First-principles data

| compound | space group | system | functional | result | lab value |
|---|---|---|---|---|---|
| Al2As3Ga2Sb | R3m | - | DFT-PBEsol | V/N 24.3 Å³/atom | - |
| Cd2SnMgO4 | Pmm2 | - | DFT-PBE | calculated E_gap 0.92 eV | - |
| NSiWZr | R3m | at 15 GPa | DFT (LDA) | DOS near EF (about ±0.2 eV) 0.571 states/eV per atom; average band velocity magnitude at EF 3.865 10⁵ m/s | - |
| MgTiO3 (magnesium titanate) | C2/m | - | DFT (LDA) | E_f -3.26 eV atom⁻¹ | MgTiO3 (R-3): formation enthalpy = -1572.6 kJ/mol (298.15 K, solution calorimetry) |